DFT results

W2CoPt2Ni (P4mm), same cell size and shape as Fe2CoPt2Ni
functional: PBEsol+DMFT
largest paramagnetic-state d-shell local moment at long times: 1.224 μ_B
largest instantaneous d-electron local moment: 1.693 μ_B
mass enhancement m*/m: 2.884

Ti2Co6B (Fm-3m)
functional: PBEsol+DMFT
largest paramagnetic-state d-shell local moment at long times: 0.237 μ_B
largest instantaneous d-electron local moment: 1.601 μ_B
mass enhancement m*/m: 1.547

CoIrAg14 (Cmmm)
functional: PBEsol+DMFT
largest paramagnetic-state d-shell local moment at long times: 1.885 μ_B
largest instantaneous d-electron local moment: 1.956 μ_B

PtNi2Te3Se3 (R3)
functional: PBEsol+DMFT
largest paramagnetic-state d-shell local moment at long times: 0.088 μ_B
largest instantaneous d-electron local moment: 1.044 μ_B
mass enhancement m*/m: 1.131

Cr3NbZr2N6 (P3m1), on the lattice of Cr3NbTi2N6
functional: PBEsol+DMFT
largest paramagnetic-state d-shell local moment at long times: 2.094 μ_B
largest instantaneous d-electron local moment: 2.559 μ_B

Co3PtCu4 (P2/m), under biaxial strain of +1.6% in the (001) plane
functional: PBEsol+DMFT
largest paramagnetic-state d-shell local moment at long times: 1.291 μ_B
largest instantaneous d-electron local moment: 1.762 μ_B
mass enhancement m*/m: 3.948

K2CuAuBr6 (I4/mmm), same cell size and shape as K2CuAuCl6
functional: PBEsol+DMFT
largest paramagnetic-state d-shell local moment at long times: 0.002 μ_B
largest instantaneous d-electron local moment: 0.290 μ_B

Mg2NiLi (Fm-3m)
functional: PBEsol+DMFT
largest paramagnetic-state d-shell local moment at long times: 0.040 μ_B
largest instantaneous d-electron local moment: 0.844 μ_B
mass enhancement m*/m: 1.108

FeB-type TiB, under biaxial strain of -1.2% in the (010) plane
functional: PBEsol+DMFT
largest paramagnetic-state d-shell local moment at long times: 0.070 μ_B
largest instantaneous d-electron local moment: 1.577 μ_B
mass enhancement m*/m: 1.143

V6NO (R-3), same cell size and shape as Ti6NO
functional: PBEsol+DMFT
largest paramagnetic-state d-shell local moment at long times: 0.507 μ_B
largest instantaneous d-electron local moment: 2.024 μ_B
mass enhancement m*/m: 1.649

Cr8Co (I4/mmm)
functional: PBEsol+DMFT
largest paramagnetic-state d-shell local moment at long times: 0.843 μ_B
largest instantaneous d-electron local moment: 1.982 μ_B
mass enhancement m*/m: 1.685

NiRu3Co2 (Amm2)
functional: PBEsol+DMFT
largest paramagnetic-state d-shell local moment at long times: 0.625 μ_B
largest instantaneous d-electron local moment: 1.610 μ_B
mass enhancement m*/m: 1.665

Fe3Si2 (R-3m), under biaxial strain of -2.25% in the (0001) plane
functional: PBEsol+DMFT
largest paramagnetic-state d-shell local moment at long times: 0.869 μ_B
largest instantaneous d-electron local moment: 1.871 μ_B
mass enhancement m*/m: 2.222

ordered Sc2MnFeSi1.5Ge0.5 (Pm), under biaxial strain of -1.5% in the (010) plane
functional: PBEsol+DMFT
largest paramagnetic-state d-shell local moment at long times: 2.659 μ_B
largest instantaneous d-electron local moment: 3.068 μ_B

VW3O8 (Imm2)
functional: PBEsol+DMFT
largest paramagnetic-state d-shell local moment at long times: 0.501 μ_B
largest instantaneous d-electron local moment: 1.666 μ_B
mass enhancement m*/m: 1.298

Cr3Au5 (Cmmm), under biaxial strain of -3% in the (001) plane
functional: PBEsol+DMFT
remark: not the ground state
largest paramagnetic-state d-shell local moment at long times: 4.382 μ_B
largest instantaneous d-electron local moment: 4.459 μ_B